| Formula | Symmetry | Case | Theory | Shortest S-Al distance [Å] | Distance of S from the nearest ideal Al site (a vacated one) [Å] | Length of S's hop [Å] |
|---|---|---|---|---|---|---|
| Al | Fm-3m | S migration by the interstitial mechanism, at the highest saddle for diffusion in three dimensions, S next to 6 Al, host Al displaced off the lattice sites | r²SCAN | 2.20 | 1.41 | 1.27 |